DFT results

Task: estimate the r2SCAN result for an In atom (bonded to 5 O; 3.50 Å from the defect) at interstitial H (charge -1; as H on metal; nearest metals In at 1.8 Å, Zn at 1.8 Å, In at 2.8 Å, Zn at 2.8 Å and Zn at 3.0 Å) in amorphous In-Ga-Zn oxide (In:Ga:Zn = 3:1:2) (remark: such values missed their lab check, which had only other elements; a learned potential made the glass; usually not the lowest form at this charge; includes a lasting rearrangement of the glass).
Answer: ¹¹⁵In quadrupolar coupling constant C_Q 294 MHz and ηQ 0.46

Q: What does scalar-relativistic CCSD(T) give for the V + Xe system (two neutral atoms in free space) (lowest electronic state found, head-on collision, by centre-of-mass energy) (remark: not checked against measurements)?
A: The distance of closest approach r0 at E = 1000 eV is 0.618 Å and the distance of closest approach r0 at E = 3000 eV is 0.4359 Å.

Task: estimate the B2GP-PLYP-D3(BJ)//ωB97X-D3(BJ) result for the GeO⁻ + F dissociation channel of electron attachment to an isolated GeOF molecule (remark: not checked against measurements).
Answer: thermodynamic energy threshold E_thr at 0 K 2.11 eV

Q: What does r2SCAN on r2SCAN+rVV10 geometries give for a freestanding (001)-oriented HfO2 thin film 6 cation layers thick, cut from the ferroelectric orthorhombic Pca2_1 phase (polar axis c, 1×2 cell, with 2 × (OH⁻ added on the positive face and H⁺ added on the negative face), doped with 2 In for Hf and 1 O vacancy per 52 Å² cell, dopants in the outermost cation layer at the polarization's positive face) (remark: not checked against measurements; includes a lasting rearrangement of the host; sensitive to the arrangement of H)?
A: The change in vacuum-level offset upon doping (positive-polarization face minus negative-polarization face) is 0.70 eV.